Computed values

corundum (Al$_{2}$O$_{3}$), Hf$_{\mathrm{Al}}$, with the pure elements as reservoirs by rev-vdW-DF2 with HSE06 band edges (remark: not checked against measurements) -> energy of defect formation with the Fermi level at the gap centre 1.03 eV, stable charge state q at midgap E$_{F}$ 1 e